Computed values

We ran a collision-limit estimate on ωB97M-V//PBE0-D3(BJ) on the gas-phase reaction Rh(C5Me5)(chd) → Rh(chd) + C5Me5 (chd: 1,3-cyclohexadiene) (remark: not checked against measurements; unsure, as CCSD(T) disagrees; a structure keeps a stray imaginary mode) and found that its log10 of an upper bound on the high-pressure rate constant in s⁻¹ (200 °C) is -25.3, its log10 of an upper bound on the high-pressure rate constant in s⁻¹ (300 °C) is -17.1 and its log10 of an upper bound on the high-pressure rate constant in s⁻¹ (400 °C) is -11.4. When the gas-phase reaction [LaEt3]2 → 2 LaEt3 is calculated with a collision-limit estimate on ωB97M-V//PBE0-D3(BJ) (remark: not checked against measurements), the log10 of an upper bound on the high-pressure rate constant in s⁻¹ (200 °C) is -3.1, the log10 of an upper bound on the high-pressure rate constant in s⁻¹ (300 °C) is 0.7 and the log10 of an upper bound on the high-pressure rate constant in s⁻¹ (400 °C) is 3.4. When the gas-phase reaction IrBr4 → IrBr3 + Br is calculated with a collision-limit estimate on CCSD(T)//PBE0-D3(BJ) (remark: not checked against measurements; a ground state's spin is unsure; the program warned about an electronic state), the log10 of an upper bound on the high-pressure rate constant in s⁻¹ (200 °C) is -6.0, the log10 of an upper bound on the high-pressure rate constant in s⁻¹ (300 °C) is -2.0 and the log10 of an upper bound on the high-pressure rate constant in s⁻¹ (400 °C) is 0.7. We ran a collision-limit estimate on ωB97M(2)//PBE0-D3(BJ) on the gas-phase reaction [Sc(iBu)3]2 → 2 Sc(iBu)3 (remark: not checked against measurements) and found that its log10 of an upper bound on the high-pressure rate constant in s⁻¹ (200 °C) is -0.4, its log10 of an upper bound on the high-pressure rate constant in s⁻¹ (300 °C) is 3.4 and its log10 of an upper bound on the high-pressure rate constant in s⁻¹ (400 °C) is 6.1.